NiO (P63/mmc, hexagonal) by r2SCAN+U -> largest atomic moment 1.65 μB, magnetisation 0.00 T, lead of parallel spins over the best other order -98 meV per magnetic atom [experimental value: NiO (Fm-3m): ordered moment = 2 μB (for Ni, bulk)]